Simulation summary

According to r2SCAN0, monoclinic Al5InGa2P2As6 (#8) has a theoretical band gap of 2.7 eV. According to HSE06, Ba3InS4Cl (I4/mcm) has a theoretical widest gap near the Fermi level of 3.808 eV and a theoretical gap between filled and empty levels of 3.808 eV. At the EAM (force field) level, hexagonal ZrCuAl (#189) (remark: doubtful: it relaxed to a cell whose proportions differ from the given one's by over 8%) shows a bulk modulus of 118 GPa. At the PET-OMat-S (machine-learned potential) level, tetragonal SnGeSi4(1 0 0) (#119) (film thickness: 4.0 Å, termination: H) shows a surface energy relative to the bulk and H2 molecules of 0.129 J/m². At the r2SCAN level, the (010) surface of CuInS2 (Pna21) (3.9 Å film) shows an ionization potential of 5.3 eV. Measurements on CuInS2 (I-42d) find an ionisation energy of 5.05 eV. At the HSE06 level, O_{N} in rhombohedral VTi3C3N (#160) (on 1 of 4 sublattice sites) shows a density of states within about 0.4 eV of the Fermi level of 0.264 states/eV per atom. According to r2SCAN, orthorhombic MnFe7(0 1 0) (#65) (5.9 Å thick film) (remark: doubtful: the cell isn't fully relaxed) has a net magnetic moment of 2.6 μB per atom. At the r2SCAN level, tetragonal ZrNiSi (#129) shows a formation energy of -0.9 eV per atom.